Simulation summary

crystal, space group, case, theory, HSE06+SOC band gap of the bands used (negative for band overlap) [eV]
aluminum tin telluride Al₂SnTe, No. 122, "temperature: 600, bands: hse06, doping: 19", r2SCAN's bands fitted to HSE06's (with spin-orbit coupling), 1.40
ZnGa₂GeN₄, No. 121, "temperature: 600, bands: hse06, doping: 19", r2SCAN's bands fitted to HSE06's (with spin-orbit coupling), 3.00
potassium gold iodide K₅AuI₄, No. 139, "temperature: 600, bands: hse06, doping: 19", r2SCAN's bands fitted to HSE06's (with spin-orbit coupling), 3.47
lead metagermanate (PbGeO₃), No. 148, "temperature: 900, bands: hse06, doping: 21", r2SCAN's bands fitted to HSE06's (with spin-orbit coupling), 3.67
silver indium gallium sulfide Ag₂InGaS₄, No. 82, "temperature: 600, bands: hse06, doping: 19", r2SCAN's bands fitted to HSE06's (with spin-orbit coupling), 1.83
Zn₄Se₃S, No. 215, "temperature: 600, bands: hse06, doping: 19", r2SCAN's bands fitted to HSE06's (with spin-orbit coupling), 2.53
TlIn5S7, P21/m, "temperature: 900, bands: hse06, doping: 19", r2SCAN's bands fitted to HSE06's (with spin-orbit coupling), 1.22
chalcopyrite copper aluminum ditelluride, -, "temperature: 600, bands: hse06, doping: 19", r2SCAN's bands fitted to HSE06's (with spin-orbit coupling), 2.05
ZnGeAsP, No. 24, "temperature: 600, bands: hse06, doping: 20", r2SCAN's bands fitted to HSE06's (with spin-orbit coupling), 1.59
Al₂SiTe, No. 122, "temperature: 600, bands: hse06, doping: 19", r2SCAN's bands fitted to HSE06's (with spin-orbit coupling), 1.47
indium aluminum phosphide In₃AlP₄, No. 215, "temperature: 900, bands: hse06, doping: 19", r2SCAN's bands fitted to HSE06's (with spin-orbit coupling), 2.04
yttrium scandium nitride YSc₂N₃, No. 164, "temperature: 300, bands: hse06, doping: 19", r2SCAN's bands fitted to HSE06's (with spin-orbit coupling), 0.91